Simulation summary

a-InGaZnO4, Zn atom (bonded to 5 O; to 4 O without the defect; 3.03 Å from the defect) at interstitial H (charge -1; as H on metal; nearest metals Ga at 1.8 Å, In at 1.9 Å, Ga at 2.7 Å, Zn at 3.0 Å and In at 3.1 Å) by DFT-r2SCAN (remark: not checked against measurements; a learned potential made the glass; usually not the lowest form at this charge; without the cell's charged background, about 0.2 eV higher per unit of positive charge; with the core hole its sign may differ) -> initial-state Zn 1s binding-energy shift (relative to its element's mean in the defect-free film) 0.00 eV, initial-state Zn 1s binding-energy shift (relative to the same atom without the defect) -0.27 eV